Calculated properties

According to DFT (PBEsol), Mo diffusion along the Ir(111)/O-terminated α-quartz SiO2(0001) coincidence interface (13:4 coincidence cell, rotation angle 13.9°, SiO2 strained by -0.4% and -0.4%) (remark: the same calculation in r2SCAN missed its lab check; an idealized interface; metastable, as the host can rebuild around the defect) has a migration activation energy Em of interstitial(cy) Mo parallel to [-101] of 1.54 eV and a migration activation energy Em of interstitial(cy) Mo parallel to [1-21] of 1.54 eV.